Calculated properties

formula  symmetry  system  functional  remark  theoretical bandgap [eV]  measured
wurtzite AlSb  -  (10-10) in-plane biaxial strain of +2%  GW (G0W0@PBE)  doubtful: the k-points may have missed a band edge, or a crossing of bands  1.36  unstrained AlSb (phase not stated): band gap 1.6 eV (indirect, approximate absorption edge, optical absorption)
trigonal MnFe2Pt  No. 156  -  SCAN  -  0.00  -
LuNiP  F-43m  -  DFT-PBEsol  -  0.53  -
2H-WSe2  -  -  GW (G0W0@PBE)  doubtful  1.67  band gap 1.2 eV (2H, bulk, indirect)
trigonal Al5BAs6  No. 156  -  DFT-HSE06  -  0.90  -
Ba3SnS5  I4/mcm  +3% biaxial strain in the (001) plane  HSE06@PBE  -  2.73  -
orthorhombic HfTaSi4  No. 38  lattice fixed to that of TiTaSi4  DFT-PBE  -  0.00  -
TaW2  Fmmm  -2.4% uniaxial strain along [001]  DFT-PBE  -  0.00  -
CaC2-type BaO2  -  -  HSE06@PBE  -  3.89  -
trigonal MgZnAsCl  No. 156  P = 1.5 GPa  DFT (LDA)  -  0.00  -
rhombohedral Co2OS  No. 160  -  DFT-PBEsol  -  0.00  -
hexagonal Nb5Si3  No. 193  -  DFT-r2SCAN  -  0.00  Nb5Si3 (I4/mcm): band gap 0 eV (metallic, no gap)
LiLa4AgO8  Cmmm  -  vdW-DF-cx  -  0.81  -
rhombohedral ordered Ga0.4Al0.6P0.2Sb0.8  No. 160  (0001) in-plane biaxial strain of +1%  DFT-r2SCAN  -  0.32  -
monoclinic ordered Ga0.6Al0.4P  No. 8  under uniaxial strain of -3% in the [100] direction  HSE06@PBE  -  1.91  -
SrSnS3  R3m  at 6 GPa  DFT (LDA)  -  0.40  -
BiSbO4  Cmmm  -  r²SCAN+rVV10  -  1.32  -
orthorhombic Pb2ScTaO6  No. 38  -  DFT-PBEsol  -  2.77  -
cubic Li3Bi  No. 225  -  optB88-vdW  -  0.55  band gap 0.7 eV (thermal gap)
orthorhombic Ga3PAs2  No. 25  (100) in-plane biaxial strain of +3%  PBEsol+D3(BJ)  -  0.29  -
orthorhombic Gd3CeO4  No. 38  P = 5 GPa  HSEsol  -  0.00  -
tetragonal ordered CuMnAs0.5Sb0.5  No. 99  under uniaxial strain of +2.4% in the [001] direction  DFT (LDA)  not the ground state  0.00  -
ordered Sn0.5Ge0.5Bi2Se4  -  2D slab  DFT-HSE06  -  0.89  -
hexagonal MoReSe4  No. 187  lattice fixed to that of MoReS4  DFT (LDA)  -  0.00  -